{"compound": "rhombohedral CdZnSe2", "space_group": "R3m, no. 160", "system": "(0001)-plane biaxial strain: +2%, cell clamped out of plane", "method": "vdW-DF-cx", "E(ε) − E(0) [meV atom⁻¹]": 8.270, "mean in-plane stress (negative in compression) [GPa]": 2.443}
{"compound": "tetragonal NbZrO4", "space_group": "P-4m2, no. 115", "system": "(001) in-plane biaxial strain of +1.2%", "method": "SevenNet-0 (machine-learned potential)", "E(ε) − E(0) [meV atom⁻¹]": 4.213, "mean in-plane stress (negative in compression) [GPa]": 4.891}
{"compound": "rhombohedral Ge2Bi2Te5", "space_group": "R3m, no. 160", "system": "uniaxial strain ∥ [1-100]: -1.5%, transverse dimensions constant", "method": "rev-vdW-DF2", "E(ε) − E(0) [meV atom⁻¹]": 1.604, "uniaxial stress (+ tensile, − compressive) [GPa]": -1.022}
{"compound": "orthorhombic RbLaZr2O6", "space_group": "Amm2, no. 38", "system": "(001) in-plane biaxial strain of +0.8%", "method": "PET-MAD-S 1.6 (machine-learned potential)", "E(ε) − E(0) [meV atom⁻¹]": 1.748, "mean in-plane stress (negative in compression) [GPa]": 2.427}
{"compound": "GdCo4B4", "space_group": "P42/nmc", "system": "+1.2% uniaxial strain along [110]", "method": "MACE-MPA-0 (machine-learned potential)", "E(ε) − E(0) [meV atom⁻¹]": 1.474, "uniaxial stress (+ tensile, − compressive) [GPa]": 4.053}
{"compound": "Ba2ZrTiO6", "space_group": "P4/mmm", "system": "+4.5% shear strain between [001] and [110]", "method": "rigid-ion Morse (force field)", "E(ε) − E(0) [meV atom⁻¹]": 8.831, "τ_shear [GPa]": 4.579}
{"compound": "orthorhombic HfTi3O8", "space_group": "Immm, no. 71", "system": "(001)-plane biaxial strain: +2.25%, cell clamped out of plane", "method": "PET-OMat-S (machine-learned potential)", "E(ε) − E(0) [meV atom⁻¹]": 19.91, "mean in-plane stress (negative in compression) [GPa]": 12.00}
{"compound": "monoclinic GeSi3O8", "space_group": "C2/m, no. 12", "system": "(100)-plane biaxial strain: +3%, cell clamped out of plane", "method": "PET-MAD-S 1.6 (machine-learned potential)", "E(ε) − E(0) [meV atom⁻¹]": 31.37, "mean in-plane stress (negative in compression) [GPa]": 19.29}